Calculated properties

formula  space group  system  functional  volume per atom [Å³/atom]
tetragonal Pb<sub>2</sub>ZrNbO<sub>6</sub>  P4/mmm  at a pressure of 9 GPa  DFT-PBE  13.5